Computed values

| compound | space group | theory | result |
|---|---|---|---|
| scandium(III) bromide | #148 | r²SCAN+rVV10 and r²SCAN | strongest infrared line wavenumber 214 cm^-1; intensity of the strongest IR band 760 km/mol; combined IR intensity of all vibrational modes 983 km/mol; frequency of the highest polar LO mode 325 cm^-1 |
| C2A | #46 | r²SCAN | F_vib(50 K) 75 meV per atom; F_vib(100 K) 74 meV per atom; F_vib(200 K) 68 meV per atom; F_vib(298 K) 55 meV per atom; F_vib(600 K) -19 meV per atom; F_vib(1000 K) -172 meV per atom |